Calculated properties

Q: What does RPBE//r2SCAN+rVV10 give for the reaction Mo(NMe2)4 → Mo(NMe2)3* + NMe2* (Mo(NMe2)4 = tetrakis(dimethylamido)molybdenum) on bare Pt(111) (1.07 nm² cell) (remark: not checked against measurements; its electronic state is in doubt; other bonds change too)?
A: The ΔE_rxn (separated reactants → adsorbed products, surface annealed) is 0.11 eV.

Task: estimate the transition-state theory on optB88-vdW//r2SCAN+rVV10 result for the reaction AlMe3 → AlMe2* + Me* (AlMe3 = trimethylaluminium) at a full inhibitor layer of aniline (bound by aniline → C6H6N* + ½ H2; 2.0 per nm²) on clean W(110) surface (1.48 nm² cell, gas at 10 Pa) (remark: not checked against measurements; with estimated vibrations).
Answer: log10 of the forward turnover frequency in s⁻¹ at 250 °C, neglecting the reverse reaction 4.4

Task: estimate the rev-vdW-DF2//r2SCAN+rVV10 result for the reaction SiPh(OMe)3 → C9H13O3Si* + H* (by C-H scission; SiPh(OMe)3 = trimethoxy(phenyl)silane) on clean Mo(110) surface (1.12 nm² cell) (remark: not checked against measurements).
Answer: reaction energy to the adsorbed products, relative to the separated reactants -4.48 eV

Q: What does r2SCAN-D4//rev-vdW-DF2 give for solid Mn(C5H4tBu)2 (molecular crystal, space group P21/c, 2 formula units per primitive cell) (remark: the same calculation in rev-vdW-DF2 missed its lab check on differences between like compounds)?
A: The electronic sublimation energy (no vibrational corrections) is 97.1 kJ/mol, the enthalpy of sublimation at 298 K, estimated as the static sublimation energy minus 2RT is 92.2 kJ/mol and the dispersion component (D4) of the static energy of sublimation is 69.4 kJ/mol.